DFT results

## a-InGaZnO4 at a low density of 5.24 g/cm³, O atom (bonded to 1 Ga and 2 Zn; 2.98 Å from the defect) at an O vacancy holding one H (charge -1; as H on metal; the missing O was bonded to 2 In and 2 Zn; nearest metals In at 1.5 Å, In at 2.1 Å, Zn at 2.5 Å, Zn at 2.6 Å and Ga at 3.9 Å)
LAK on r2SCAN geometries results
remark: such values missed their lab check; a learned potential made the glass; metals trap two of the electrons, and in HSE06 such forms are almost never as stable as charge +1
¹⁷O NMR quadrupolar coupling parameter C_Q: 2.85 MHz